Calculations on O vacancy in the vicinity of the a-SiO2/a-Hf0.5Zr0.5O2 interface (2.7 Å into the amorphous Hf0.5Zr0.5O2 from interface 1, total charge +1, reaction: H in the O vacancy → the vacancy + H on a nearby anion) with HSE06 (remark: one path at one site in one model; not checked against measurements) yield a barrier for the forward reaction of 3.01 eV, a reverse activation energy of 0.27 eV and a reaction energy of 2.74 eV. With r2SCAN ΔSCF on r2SCAN+rVV10 geometries, we obtain for an O atom (bonded to C; O-C 1.13 Å) of intact adsorbed Mo(CO)6 on bare β-Si3N4(0001) (coverage 0.67 per nm²) (remark: its lab check passed, but had no case like this; the surface is metastable, as it has a lower form; at best metastable, as a reacted form is lower; less sure, as electrons probably drifted into a level that the hole pulls down) an O 1s BE (vs. E_vac of the adsorbate-free surface, one-point calibration to experiment) of 539.81 eV. With r²SCAN, we obtain for Al_Ga defect near the interface between amorphous Al2O3 and the amorphous InGaZnO4 beneath it (0.3 Å into the amorphous InGaZnO4 from interface 2, at a site bonded to 5 O) (remark: one site in one model; shallow levels aren't counted) an energetically favored charge state with the Fermi level at the top of the valence band of amorphous InGaZnO4 of 2 e and an equilibrium defect charge in the n-type limit, E_F = E_C of amorphous InGaZnO4 of 0.00 e. With r2SCAN on HSE06 geometries, we obtain for S_N-Ca_Ga in wurtzite GaN (charge +1, spin 1/2, about Cs symmetry, nucleus: N with 3 Ga at 1.95 to 2.02 Å and 1 Ca at 2.22 Å, with the most spin) (remark: in a test radical the isotropic part was over 25% off the all-electron value) a ¹⁴N isotropic hyperfine coupling constant of 44.0 MHz and a ¹⁴N anisotropic hyperfine constant b (A∥ = a + 2b) of 30.9 MHz. Calculations on the reaction Hf-O + NH3 → Hf-NH2 + H-O of one molecule with one Hf-O bond in HfAl2O5 in non-crystalline form (at one 2.12 Å bond picked as typical, with the attacked Hf bonded to 6 O, and the leaving O to 2 Al and 1 Hf at angles of 117° and 132° to the bond) with r2SCAN+rVV10 (remark: barely checked against measurements; a learned potential made the glass; other bonds change too; probably about 0.2 eV too low, to judge by coupled cluster on molecules; the search is unsure in glasses with a metal; the attacked bond doesn't fully break) yield a ΔE‡ (relative to the separated gas molecule and glass) of 2.42 eV. Calculations on MoCo2B4 (Immm) with TASK (remark: not checked against measurements) yield a ballistic conductance per unit area across the (001) plane of 0.396 ×10¹⁵ S/m², a ballistic conductance per unit area across the (100) plane of 0.517 ×10¹⁵ S/m², a ballistic conductance per unit area across the (010) plane of 0.592 ×10¹⁵ S/m², a ballistic conductance per unit area across the (110) plane of 0.576 ×10¹⁵ S/m², a ballistic conductance per unit area across the (101) plane of 0.514 ×10¹⁵ S/m² and a ballistic conductance per unit area across the (011) plane of 0.582 ×10¹⁵ S/m². With r2SCAN on HSE06 geometries, we obtain for Si_Hf-Si_Hf in zircon-type HfSiO4 (charge -1, spin 1/2, about C1 symmetry, nucleus: Si with 4 O at 1.67 to 2.07 Å, part of the defect and with the most spin) (remark: this charge is never the stable one) a Voronoi spin population of the atom of 0.580 electrons. With r2SCAN on HSE06 geometries, we obtain for W on Hf's site in HfO2 (Pca21) (charge -2, spin 1, about C1 symmetry, nucleus: Hf with 7 O at 2.04 to 2.30 Å and 1 W at 2.88 Å, 2.88 Å from the atom with the most spin) (remark: this charge is never the stable one; the electron may be partly the host's own) a Voronoi spin population of the atom of -0.033 electrons.